Crystal, Space group, Case, Method, Volume [Å³/atom]
ordered Mo₁.₅W₁.₅Si, "R32, No. 155", under biaxial strain of +1% in the (0001) plane, r2SCAN, 14.9
UOsB₄, "Cmmm, No. 65", -, SevenNet-l3i5 (machine-learned potential), 10.2
Sr₃Sc₄O₉, "R3, No. 146", -, SevenNet-0+D3(BJ) (machine-learned potential), 13.7
BaScIn₂O₆, "R3̄, No. 148", -, OFR2, 15.3
Fe₅Co₃, "I4/mmm, No. 139", -, EAM (force field), 11.5
ordered Ba₀.₂₅Ca₀.₇₅MgBiH, "I4mm, No. 107", -, PBEsol, 22.4
Cs₂RbNbOF₅, "I4mm, No. 107", under biaxial strain of -1% in the (100) plane, PBEsol, 20.3
ordered Hf₀.₅Ti₂.₅C₂, "P3m1, No. 156", pressurized to 12 GPa, r2SCAN, 11.9